Simulation summary

Sc2YN3(10-10) surface [#164], 11.3 Å thick film | PBE | work function 3.62 eV